DFT results

1. SrCo2N2 (space group I4/mcm): r2SCAN unit cell dimension a 6.000 Å, c 8.311 Å, mass density 5.183 g cm⁻³, avg. NN distance rNN 1.993 Å, average bond length from Sr to its 16 closest atoms 3.095 Å
2. wurtzite-stannite Cu2HgSiSe4, Ga substitutional on Si, 1 in 4: r2SCAN unit cell dimension a 8.023 Å, length of lattice vector b 6.850 Å, c 6.615 Å, avg. dopant–NN distance (4 neighbors) 2.409 Å, volume change per atom 0.730 %